DFT results

## baddeleyite (zirconium oxide), H interstitial defect complexed with a La-on-Zr substitution, charge +1, spin 1/2, about C1 symmetry, nucleus: Zr with 7 O at 2.03 to 2.45 Å, 2.06 Å from the atom with the most spin
DD-PBE0 on HSE06 geometries results
remark: a lower, rearranged state exists; the isotropic part lacks core polarization
Zr-91 spin-dipolar hyperfine constant A_dip (A∥ = A_iso + 2A_dip): 0.81 MHz